With ωB97M-V/SMD//B3LYP-D4, we obtain for the second intermediate in the aqueous cleavage of the Si-N bond of Si(OH)3-NHBH2 (a cluster model of SiBN) by HF with H3O⁺ (3 further explicit waters, etchant at 1 mol/L, its parts already together, associative path; at this point: adduct) a Wiberg bond order (WBO) of the silicon–nitrogen bond to the leaving group of 0.46, an intrinsic atomic orbital partial charge on the central silicon atom of 1.94 e, a leaving N atom charge (IAO) of -0.85 e and a bond order (Wiberg) of the new Si–F linkage of 0.53.
With BEEF-vdW on rev-vdW-DF2 geometries, we obtain for an ordered monolayer of the carboxylic acid C13H26O2 (R-COOH → RCOO* + ½ H2, R = dodecyl) on clean ruthenium (0001) surface (grafting density 3.97 molecules/nm², 1 per simulation cell) (remark: not checked against measurements) a per-molecule reaction energy ΔE_r (from the uncoated surface and gaseous reactant, ΔE_r < 0 favorable) of -1.81 eV and a surface work function prior to functionalisation of 5.23 eV.
With r2SCAN, we obtain for an O atom (bonded to 3 Ga and 1 Zn; 2.14 Å from the defect) at an O vacancy holding one H (charge -1; as H on metal; the missing O was bonded to 3 Ga; nearest metals Ga at 1.5 Å, Ga at 1.7 Å, Ga at 1.9 Å, Ga at 3.3 Å and Ga at 3.5 Å) in gallium zinc oxide (amorphous, 5 Ga per 1 Zn) (remark: not checked against measurements; a learned potential made the glass; metals trap two of the electrons, and in HSE06 such forms are almost never as stable as charge +1; without the cell's charged background, about 0.2 eV higher per unit of positive charge; with the core hole its sign may differ) an O 1s binding energy shift without final-state effects, relative to the O average in the defect-free film of -0.32 eV and an initial-state O 1s core-level shift (CLS) from the same atom's binding energy in the pristine structure of -0.22 eV.
Calculations on the H_i defect in alpha-Al2O3 [R-3c] (charge +1, C1 symmetry, local vibrational mode: the highest of 3, mainly a stretch of O-H) with PBEsol at r²SCAN's lattice (remark: rough, as the stretch pulls hard on its neighbours) yield a vibrational frequency in the harmonic approximation of 2821 cm^-1.
Calculations on P in place of one Al atom 2.9 Å below the Al-terminated NiAl(100) surface with r²SCAN+rVV10 on rescaled rev-vdW-DF2 geometries (remark: the same calculation in rev-vdW-DF2 missed its lab check on pure metals; reference state: run without spin, though it may be magnetic) yield a segregation energy relative to the equivalent site 5.7 Å below the surface (negative if this site is favored) of 0.16 eV.
Calculations on a free-standing [001] NW (diameter 0.44 nm) of WSi2 [I4/mmm] (W3Si6 per period, 9 atoms in total) with RPBE on rescaled r²SCAN geometries (remark: partly reconstructed from the ideal cut) yield a DOS at E_F of 0.339 states/(eV atom).
Calculations on an O atom (bonded to 3 Ga; 2.93 Å from the defect) at an O vacancy (charge 0; the missing O was bonded to 2 In and 1 Ga; nearest metals In at 1.8 Å, In at 2.3 Å, Ga at 2.6 Å, Ga at 3.0 Å and Ga at 3.3 Å) in amorphous In-Ga-Zn oxide (In:Ga:Zn = 3:2:1) with LAK on r²SCAN geometries (remark: such values missed their lab check; a learned potential made the glass; it may ionize in a larger cell) yield a ¹⁷O quadrupolar coupling constant C_Q of 3.97 MHz.
Calculations on Mg substituting for Si at the (112)[1-10] symmetric tilt grain boundary in C11b MoSi2 (substituting for Si on the boundary plane, one solute atom per 0.82 nm²) with r2SCAN (remark: not checked against measurements; the solute relaxes over 1 Å off that site) yield a ΔE_seg from a substitutional site in bulk MoSi2 (negative = attractive) of -0.50 eV.
With B3LYP-D4/C-PCM with 12 explicit outer waters, we obtain for [Ru(NH2OH)(OH)(H2O)4]2+ in water (octahedral, doublet, ligand bound by 1 amine N, protonated at O on N; ligand, in any protonation state: hydroxylamine) (remark: a structure keeps a stray imaginary mode) a d_av(Ru–N_amine) of 2.065 Å, a Ru–O(H) bond length (avg.) of 1.972 Å, a mean bond length ⟨Ru–O_w⟩ of 2.091 Å, a number of hydrogen bonds donated to outer-sphere water molecules of 10 and a hydrogen-bond number N_HB (donor: outer waters, acceptor: solute) of 4.
Calculations on an O atom (bonded to 2 In and 2 Ga; 3.72 Å from the defect) at an O vacancy holding two H (charge +2; as one H on metal and a hydroxyl; the missing O was bonded to 1 In and 3 Ga; nearest metals Ga at 1.9 Å, Ga at 2.2 Å, Ga at 2.3 Å, In at 2.5 Å and Ga at 3.6 Å) in indium gallium oxide (amorphous, 1 In per 5 Ga) with r2SCAN (remark: not checked against measurements; a learned potential made the glass; without the cell's charged background, about 0.2 eV higher per unit of positive charge; with the core hole its sign may differ) yield an O 1s binding energy shift without final-state effects, relative to the O average in the defect-free film of 0.34 eV and an initial-state O 1s core-level shift (CLS) from the same atom's binding energy in the pristine structure of 0.45 eV.
Calculations on the Mn_Ga defect in β-Ga2O3 [C2/m] (Wyckoff position 4i, 6-fold coordinated by O, average bond length 2.00 Å) with HSE06 (remark: this method missed its lab check on levels) yield a luminescence band width at 300 K for capture of a hole by the defect with charge 0 of 0.70 eV.
Calculations on polar o-HfO2 with 6.25% of the cations replaced by Dy and 1.56% of the O sites left vacant as compensation (no applied stress, Hf30Dy2O63 quasirandom supercell (one configuration), homogeneous reversal via polar-spacer layer interchange) with r2SCAN (remark: not checked against measurements) yield an energy difference between the reversed and initial states at fixed dopant positions of 16.3 meV per formula unit and a P_s = ΔP/2 along the c axis of 47.1 μC/cm².